Calculated properties

Calculations on gaseous Zr(SiCl3)Cl3 (name: trichloro(trichlorosilyl)zirconium) with binary-encounter-Bethe (BEB) theory on G0W0 levels//ωB97X-D3(BJ) (remark: not checked against measurements) yield a total electron-impact ionization cross section at 70 eV of 27.1 Å², a total electron-impact ionization cross section at 100 eV of 25.8 Å², a total electron-impact ionization cross section at 200 eV of 19.9 Å², a total electron-impact ionization cross section at 500 eV of 11.3 Å² and a total electron-impact ionization cross section at 1000 eV of 6.78 Å². With binary-encounter-Bethe (BEB) theory on Hartree-Fock orbitals with an ωB97M-V threshold, we obtain for gaseous V(iPr)Cl3 (name: trichloro(isopropyl)vanadium) (remark: not checked against measurements; its ionization threshold is unsure) a total electron-impact ionization cross section at 70 eV of 19.3 Å², a total electron-impact ionization cross section at 100 eV of 18.9 Å², a total electron-impact ionization cross section at 200 eV of 15.1 Å², a total electron-impact ionization cross section at 500 eV of 8.87 Å² and a total electron-impact ionization cross section at 1000 eV of 5.38 Å². With binary-encounter-Bethe (BEB) theory on G0W0 levels//ωB97X-D3(BJ), we obtain for gaseous CdBr (name: cadmium monobromide) (remark: not checked against measurements) a total electron-impact ionization cross section at 70 eV of 9.48 Å², a total electron-impact ionization cross section at 100 eV of 9.00 Å², a total electron-impact ionization cross section at 200 eV of 7.06 Å², a total electron-impact ionization cross section at 500 eV of 4.20 Å² and a total electron-impact ionization cross section at 1000 eV of 2.57 Å². With binary-encounter-Bethe (BEB) theory on G0W0 levels//ωB97X-D3(BJ), we obtain for gaseous Mn(OH)(CO)3 (name: tricarbonyl(hydroxo)manganese) (remark: not checked against measurements) a total electron-impact ionization cross section at 70 eV of 14.5 Å², a total electron-impact ionization cross section at 100 eV of 15.0 Å², a total electron-impact ionization cross section at 200 eV of 13.1 Å², a total electron-impact ionization cross section at 500 eV of 8.39 Å² and a total electron-impact ionization cross section at 1000 eV of 5.27 Å². With binary-encounter-Bethe (BEB) theory on G0W0 levels//ωB97X-D3(BJ), we obtain for gaseous CoCl(NH2) (name: amidochlorocobalt) (remark: not checked against measurements) a total electron-impact ionization cross section at 70 eV of 9.55 Å², a total electron-impact ionization cross section at 100 eV of 9.58 Å², a total electron-impact ionization cross section at 200 eV of 8.15 Å², a total electron-impact ionization cross section at 500 eV of 5.16 Å² and a total electron-impact ionization cross section at 1000 eV of 3.24 Å². Calculations on gaseous ZrCp(NH2)3 (name: triamido(cyclopentadienyl)zirconium) with binary-encounter-Bethe (BEB) theory on G0W0 levels//ωB97X-D3(BJ) (remark: not checked against measurements) yield a total electron-impact ionization cross section at 70 eV of 26.4 Å², a total electron-impact ionization cross section at 100 eV of 25.6 Å², a total electron-impact ionization cross section at 200 eV of 20.2 Å², a total electron-impact ionization cross section at 500 eV of 11.8 Å² and a total electron-impact ionization cross section at 1000 eV of 7.14 Å². Calculations on gaseous CrOCl (name: chlorooxochromium) with binary-encounter-Bethe (BEB) theory on G0W0 levels//ωB97X-D3(BJ) (remark: not checked against measurements) yield a total electron-impact ionization cross section at 70 eV of 8.26 Å², a total electron-impact ionization cross section at 100 eV of 8.31 Å², a total electron-impact ionization cross section at 200 eV of 7.02 Å², a total electron-impact ionization cross section at 500 eV of 4.36 Å² and a total electron-impact ionization cross section at 1000 eV of 2.71 Å². Calculations on gaseous Sn(OH)(acac) (name: (acetylacetonato)(hydroxo)tin) with binary-encounter-Bethe (BEB) theory on G0W0 levels//ωB97X-D3(BJ) (remark: not checked against measurements) yield a total electron-impact ionization cross section at 70 eV of 21.3 Å², a total electron-impact ionization cross section at 100 eV of 21.0 Å², a total electron-impact ionization cross section at 200 eV of 16.9 Å², a total electron-impact ionization cross section at 500 eV of 10.1 Å² and a total electron-impact ionization cross section at 1000 eV of 6.15 Å². Calculations on gaseous Ga(acac)3 (name: tris(acetylacetonato)gallium) with binary-encounter-Bethe (BEB) theory on G0W0 levels//ωB97X-D3(BJ) (remark: not checked against measurements) yield a total electron-impact ionization cross section at 70 eV of 51.1 Å², a total electron-impact ionization cross section at 100 eV of 50.6 Å², a total electron-impact ionization cross section at 200 eV of 41.4 Å², a total electron-impact ionization cross section at 500 eV of 25.1 Å² and a total electron-impact ionization cross section at 1000 eV of 15.5 Å². Calculations on gaseous SiCl3(hmds) (name: (bis(trimethylsilyl)amino)trichlorosilane) with binary-encounter-Bethe (BEB) theory on G0W0 levels//ωB97X-D3(BJ) (remark: not checked against measurements) yield a total electron-impact ionization cross section at 70 eV of 40.6 Å², a total electron-impact ionization cross section at 100 eV of 38.9 Å², a total electron-impact ionization cross section at 200 eV of 30.0 Å², a total electron-impact ionization cross section at 500 eV of 17.2 Å² and a total electron-impact ionization cross section at 1000 eV of 10.3 Å².